{"compound": "(H3O)(HF)3F", "space_group": "P-1", "method": "r2SCAN+rVV10", "remark": "without LO-TO splitting", "ω_max(Γ) [cm-1]": 3293}
{"compound": "Sr₄Al₆CrO₁₆", "space_group": "I4̄m2, no. 119", "system": "conduction-band electrons", "method": "r2SCAN with spin–orbit coupling", "remark": "The electrons are so heavy that they may hop rather than move in bands, which the calculation assumes", "S (300 K, doping 1e+18 cm⁻³) [uV/K]": -688, "S (300 K, doping 1e+19 cm⁻³) [uV/K]": -490, "S (300 K, doping 1e+20 cm⁻³) [uV/K]": -293, "S (300 K, doping 1e+21 cm⁻³) [uV/K]": -100}
{"compound": "Cs₃(B₁₂H₁₂)Br", "space_group": "R3̄m, no. 166", "system": "conduction-band electrons", "method": "r2SCAN with spin–orbit coupling", "S (900 K, doping 1e+18 cm⁻³) [uV/K]": -551, "S (900 K, doping 1e+19 cm⁻³) [uV/K]": -356, "S (900 K, doping 1e+20 cm⁻³) [uV/K]": -186, "S (900 K, doping 1e+21 cm⁻³) [uV/K]": -82}
{"compound": "SrGaPO", "space_group": "P6₃mc, no. 186", "system": "evaluated at temperature T = 600 K", "method": "r²SCAN", "κph [W/m-K]": 4.9, "monoisotopic lattice thermal conductivity [W/m-K]": 5.0, "κph with boundary scattering for 100 nm grains [W/m-K]": 3.5, "lattice thermal diffusivity (D_lat) [mm²/s]": 2.4, "CV/V [MJ/(m³ K)]": 2.04, "heat-capacity-weighted anharmonic linewidth (% of frequency)": 2.3}